{"compound": "PbHgMgGeAs4", "space_group": "C2, no. 5", "method": "PET-OMat-S (machine-learned potential)", "formation energy referenced to the I-4 phases of MgHgPb2As4 and MgHgGe2As4 [meV/atom]": 0.620}